Within r²SCAN, HfZrAl (P6_3/mmc) is found to have a spectral position of the reflectivity minimum of 650 nm and a reflectance at the dip of 48 %. Within r²SCAN, ScMo2Al (F-43m) is found to have a spectral position of the reflectivity minimum of 520 nm and a reflectance at the dip of 45 %. Y3Zn3Ge2 (Cmcm) was studied in r²SCAN, where its spectral position of the reflectivity minimum equals 420 nm and its reflectance at the dip equals 38 %. Within r²SCAN, Sc4GeCBi (Cmcm) is found to have a spectral position of the reflectivity minimum of 480 nm and a reflectance at the dip of 40 %. Within r²SCAN, ScMgZrCu (P4mm) is found to have a spectral position of the reflectivity minimum of 500 nm and a reflectance at the dip of 57 %. Li5Hg4Pb (P4/mmm) was studied in r²SCAN, where its spectral position of the reflectivity minimum equals 540 nm and its reflectance at the dip equals 77 %. Mg2Ni3In2 (R-3m) was studied in r²SCAN, where its spectral position of the reflectivity minimum equals 460 nm and its reflectance at the dip equals 38 %. Within r²SCAN, BaLaPt2Zn2 (P-3m1) is found to have a spectral position of the reflectivity minimum of 460 nm and a reflectance at the dip of 37 %. Within r2SCAN+U, PrCu3Ru4O12 (Im-3) is found to have a spectral position of the reflectivity minimum of 660 nm and a reflectance at the dip of 17 %. YbAgGe (P-62m) was studied in r²SCAN, where its spectral position of the reflectivity minimum equals 740 nm and its reflectance at the dip equals 37 %. Within r²SCAN, CoPdSb (P4/nmm) is found to have a spectral position of the reflectivity minimum of 470 nm and a reflectance at the dip of 42 %. Within r²SCAN, Ni2InGa (P6_3/mmc) is found to have a spectral position of the reflectivity minimum of 410 nm and a reflectance at the dip of 35 %. AgAu14Al (P4/mmm) was studied in r²SCAN, where its spectral position of the reflectivity minimum equals 490 nm and its reflectance at the dip equals 40 %. Within r²SCAN, Y2IrAl8 (P4/mmm) is found to have a spectral position of the reflectivity minimum of 570 nm and a reflectance at the dip of 54 %. Within r2SCAN+rVV10, SrAgTe2 (I4/mmm) is found to have a spectral position of the reflectivity minimum of 610 nm and a reflectance at the dip of 16 %. Within r²SCAN, SrPtIn2 (Cmcm) is found to have a spectral position of the reflectivity minimum of 550 nm and a reflectance at the dip of 48 %. LaPt3As (P4/nmm) was studied in r²SCAN, where its spectral position of the reflectivity minimum equals 550 nm and its reflectance at the dip equals 47 %. NiCu3 (Pm-3m) was studied in r²SCAN, where its spectral position of the reflectivity minimum equals 650 nm and its reflectance at the dip equals 60 %. BaSc2Bi2 (I4/mmm) was studied in r2SCAN+rVV10, where its spectral position of the reflectivity minimum equals 500 nm and its reflectance at the dip equals 32 %. Sr2NiIrGe2 (Ibam) was studied in r2SCAN+rVV10, where its spectral position of the reflectivity minimum equals 460 nm and its reflectance at the dip equals 30 %. Within r2SCAN+rVV10, Ca2RhAl (R3m) is found to have a spectral position of the reflectivity minimum of 570 nm and a reflectance at the dip of 50 %. Y4CSe3 (Cmmm) was studied in r²SCAN, where its spectral position of the reflectivity minimum equals 410 nm and its reflectance at the dip equals 21 %. Sc6FeBi2 (P-62m) was studied in r²SCAN, where its spectral position of the reflectivity minimum equals 410 nm and its reflectance at the dip equals 40 %. Within r²SCAN, YHf3Ru4 (R-3m) is found to have a spectral position of the reflectivity minimum of 450 nm and a reflectance at the dip of 42 %. Cu2Zn (I41/amd) was studied in r²SCAN, where its spectral position of the reflectivity minimum equals 450 nm and its reflectance at the dip equals 44 %. Within r²SCAN, Zr6MoRh5 (Cmmm) is found to have a spectral position of the reflectivity minimum of 440 nm and a reflectance at the dip of 46 %. Within r²SCAN, YAuIn5 (P4/mmm) is found to have a spectral position of the reflectivity minimum of 460 nm and a reflectance at the dip of 64 %. Y3Pt2Ge4 (C2/m) was studied in r²SCAN, where its spectral position of the reflectivity minimum equals 410 nm and its reflectance at the dip equals 38 %. NiAgAl2 (P4/mmm) was studied in r²SCAN, where its spectral position of the reflectivity minimum equals 570 nm and its reflectance at the dip equals 52 %. Within r²SCAN, Sr2Cu4GaSn3 (P-4m2) is found to have a spectral position of the reflectivity minimum of 470 nm and a reflectance at the dip of 36 %. La2MgRh2 (Immm) was studied in r²SCAN, where its spectral position of the reflectivity minimum equals 490 nm and its reflectance at the dip equals 47 %. Mg3Ga3Sn (Cmmm) was studied in r²SCAN, where its spectral position of the reflectivity minimum equals 440 nm and its reflectance at the dip equals 64 %.